Au<sub>3</sub>Al<sub>2</sub> in R-3m, (10-11) slab, 10.5 Å film by r2SCAN => E<sub>vac</sub> − E<sub>F</sub> 4.58 eV
Au5CuSn6 in P-31m, (10-10) surface, 6.4 Å film by PBEsol => E<sub>vac</sub> − E<sub>F</sub> 4.47 eV